| crystal | symmetry | case | method | remark | result |
|---|---|---|---|---|---|
| gas-phase ion-pair formation e⁻ + Nb(NtBu)Br2 → NbBr2⁻ + NtBu⁺ (rearranged) + e⁻ | - | - | ωB97M-V//ωB97X-D3(BJ) | not checked against measurements; a ground state's spin is unsure | thermochemical onset at 0 K 9.65 eV |
| Cu_W in free-standing monolayer 2H-WSe2 | - | - | rev-vdW-DF2 | such values missed their lab check | (0/+) charge transition level above the VBM 0.02 eV; (0/+) charge transition level below the CBM 1.58 eV; vacuum-referenced (+1/0) charge transition level -5.29 eV; (−/0) charge transition level above the VBM 1.02 eV; (−/0) charge transition level below the CBM 0.58 eV; vacuum-referenced (0/-1) charge transition level -4.30 eV |
| a-SiO2, surface OH number density = 4.1 per nm² | - | etch step (*O)3Si(OH) + H2O(g) → (*O)2Si(OH)2 + *OH (H2O breaking the Si-O back bond), site with one Si atom initially bonded to four O atoms (1.60, 1.63, 1.64, 1.64 Å), 1.45 nm² surface cell | r2SCAN+rVV10 | one patch of a glass that a learned potential made; one site of one small amorphous model; the surface is metastable, as it has a lower form | transition-state Bader charge of the reacting Si atom 3.32 e; transition-state Bader charge of the reacting H atom 0.65 e |
| PdCu3 | Pm-3m | (111) antiphase boundary, one half-crystal displaced by 1/2[1-10] relative to the other | PBEsol on r2SCAN geometries | the same calculation in r2SCAN missed its lab check | fault energy per unit area 25.9 mJ/m² |
| the reactant complex of the gas-phase reaction MoO2Br2 + Si(OOH)(OSiH3)3 → MoO(OOSi(OSiH3)3)(OH)Br2 | - | singlet; second reactant: a molecular model of a hydroperoxide; surface modeled: silica | PW6B95-D3(BJ)//ωB97X-D3(BJ) | not checked against measurements | H(298 K) − ΣH(free reactants, 298 K) -51.5 kJ/mol |
| Cu(111) with adsorbed CHC(CF2)O | - | - | r2SCAN+rVV10//rev-vdW-DF2 | the same calculation in rev-vdW-DF2 missed its lab check | E_f (vs. CH4(g), H2O(g), HF(g), H2(g)) 6.86 eV |
| the gas-phase dissociative electron attachment e⁻ + ScCl3(OMe2) → ScCl3⁻ + Me2O | - | - | ωB97M-V//ωB97X-D3(BJ) | not checked against measurements | thermochemical onset at 0 K -0.43 eV |
| ZnO | - | Se_{O} defect, charge +1, spin 1/2, about C1 symmetry, nucleus: O with 4 Zn at 1.95 to 1.99 Å, 3.29 Å from the atom with the most spin | HSE06 | - | isotropic ¹⁷O hyperfine constant A_iso -8.84 MHz; b(¹⁷O) in A∥ = a + 2b -7.35 MHz; quadrupolar coupling constant χ of oxygen-17 -0.76 MHz; electric field gradient asymmetry parameter 0.40; integrated spin magnetization in the atom's Voronoi volume 0.043 electrons; spin-up minus spin-down s occupation in the atom's PAW sphere 0.001 electrons |
| reaction of HF with SiCl2(OH)2 in water to give HCl and SiFCl(OH)2 | - | non-ionized species at 1 mol·L⁻¹ in pure water, solvent not modeled explicitly | ωB97M-V/SMD//B3LYP-D4 | checked against only a few measurements; the continuum hydrates HF too weakly | change in Gibbs energy on reaction at 25 °C -44.6 kJ/mol; change in electronic energy on reaction -39.8 kJ/mol |
| Ti-for-Hf substitution at the (100)-plane 180° ferroelectric domain wall in o-phase (Pca2_1) Hf0.5Zr0.5O2 | - | with the tetragonal pattern reversed and the polar layers in register, cations ordered in planes that alternate along c, charge 0, defect at (0, 0, 0) of the non-polar parent's cell, one defect per 51 Å² of wall | HSE06 on r2SCAN+rVV10 geometries | not checked against measurements | absolute domain-to-domain energy difference of the defect 0.003 eV |
| reaction Ti(CH3)CpCl2* → TiCpCl2* + CH3* on Al-terminated γ-TiAl(110) | - | - | harmonic transition-state theory on RPBE//rev-vdW-DF2 | may include the slab's own magnetism; the barrier may be far too high, as the path may not begin at the reactant's lowest pose; DFT didn't follow the whole path | 300 °C reverse rate constant per site at unit coverages, log10(k/s⁻¹) 0.1 |
| *Mo(NH3)(CO)3 → *Mo(NH3)(CO)2 + *CO on β-Mo2N(001) (Mo/N-terminated) | - | - | harmonic transition-state theory on rev-vdW-DF2 | this method missed its lab check on barriers; the surface itself rearranges; only an estimate, as no saddle converged | 300 °C reverse rate constant per site at unit coverages, log10(k/s⁻¹) 5.6 |
| adsorbed CH3C(O)CHCCH on Al/Ir-terminated IrAl(110) | - | - | optB88-vdW//rev-vdW-DF2 | the same calculation in rev-vdW-DF2 missed its lab check | ΔE_f (vs. CH4(g), H2O(g), H2(g)) 4.52 eV |
| InCu2La2 | P4/mbm | r2SCAN lattice parameters and atomic positions | r2SCAN + spin-orbit coupling | - | v_F (Fermi-surface average) 4.01 ×10⁵ m/s |
| 4H-SiC | P63mc | V_{C}–B_{Si} pair, on the hexagonal site of C and the quasi-cubic site of Si, magnetic moment 0 μB at charge +1 and 1 μB at charge 0, metastable configuration at charge +1 | HISS | such barriers missed their lab check, and real ones can be far lower | activation barrier for capture of an electron at charge +1, Marcus model 0.24 eV; classical barrier for hole capture at charge state 0 (configuration-coordinate diagram) 2.38 eV; Marcus hole-capture barrier, q = 0 1.69 eV |
| Si | - | Fe_{i}–Zn_{Si} pair, charge 0, spin 2, about Cs symmetry, nucleus: Si with 3 Si at 2.35 to 2.39 Å, 1 Zn at 2.47 Å and 1 Fe at 2.56 Å, 2.56 Å from the atom with the most spin, mean of 2 alike | HSE06 | - | integrated spin magnetization in the atom's Voronoi volume 0.106 electrons; spin-up minus spin-down s occupation in the atom's PAW sphere 0.007 electrons; PAW-sphere p spin population of the atom 0.041 electrons |
| gaseous Rh(PH3) | - | name: (phosphine)rhodium | ωB97X-D3(BJ) | - | Rh-P internuclear distance 2.145 Å |
| the Mo adatom on bcc Mo(111) | - | ideal cut | RPBE | not checked against measurements; this ideal face wouldn't be stable in equilibrium | E_form vs. bulk 0.09 eV |
| cubic Y2O3 | Ia-3 | N on O's site next to interstitial H, in its lowest form at each charge | DD-r2SCAN | the pair may not be bound; the supercell may bias an open shell's anisotropy; not checked against measurements | lowest principal value of the defect elastic dipole, q = +3, Fermi energy at the valence-band maximum (expansion positive) 4.2 eV; median eigenvalue of P_ij for q = +3 and E_F = E_v (positive = lattice expansion) 9.4 eV; P_max(q = +3, E_F = E_VBM), largest eigenvalue of the elastic dipole tensor (positive = expansion) 14.6 eV |
| gas-phase dissociative ionization e⁻ + GeMe3(NMe2) → GeMe3 + NMe2⁺ + 2 e⁻ | - | - | B2GP-PLYP-D3(BJ)//ωB97X-D3(BJ) | not checked against measurements; a ground state's spin is unsure; the ion is taken intact, though it has a lower isomer | thermochemical onset at 0 K 12.09 eV |
| ZnGaInO4 | P2/m | V_{O}–Hf_{In} pair, ordered cation sublattice, sites In(6 O, d̄ = 2.19 Å) and O(3 In + 1 Zn, d̄ = 2.12 Å), M = 1 μB at q = +2 and 0 μB at q = +1, metastable state for q = +2 | r2SCAN + one-dimensional multiphonon theory with HSE06 coupling | one charge is never the lowest (negative U); the pair isn't bound at some charges; one vibration describes it poorly; near or past the s-wave limit, so it only shows fast capture; such values missed their lab check badly, and real capture can be far faster | direct NMP electron capture cross section, 300 K, charge state +2 1.8e-12 cm² |
| amorphous SiBCN with 8% H (modelled as Si28B24N54C8H10) | - | reaction Si-N + H2O → Si-OH + H-N of one molecule with one Si-N bond, at one 1.74 Å bond picked as typical, with the attacked Si bonded to 4 N, and the leaving N to 1 B and 2 Si at angles of 116° and 121° to the bond | r2SCAN on r2SCAN+rVV10 geometries | barely checked against measurements; the glass is a bond-switching model; other bonds change too; this glass's gap and easiest reactions may be those of defects; probably about 0.2 eV too low, to judge by coupled cluster on molecules; the attacked bond doesn't fully break | ΔE‡ (relative to the separated gas molecule and glass) 1.52 eV; reaction barrier measured from the molecule's most stable state beside the bond 1.16 eV |
| a regular Si-O bond near the interface of amorphous ZrO2 on amorphous SiO2 | - | 1.4 Å into the amorphous SiO2 from interface 1, total charge 0, reaction: Si-O + H2 → Si-H + H-O | RPBE | one path at one site in one model; the products have a lower arrangement; not checked against measurements | relative energy of the final state (zero: separated neutral site and H2 gas molecule) 3.06 eV |
| Mo(CO)5 + SiH2Cl2 → Mo(SiH2Cl)Cl(CO)5 (gas phase, oxidative addition) | - | - | transition-state theory with Eckart tunneling on ωB97M-V//ωB97X-D3(BJ) | this method missed its lab check on rates; may be far slower at low pressure | common logarithm of the limiting high-pressure reaction probability per collision at 100 °C -7.3; common logarithm of the limiting high-pressure reaction probability per collision at 200 °C -7.0; common logarithm of the limiting high-pressure reaction probability per collision at 300 °C -6.8; common logarithm of the limiting high-pressure reaction probability per collision at 400 °C -6.6 |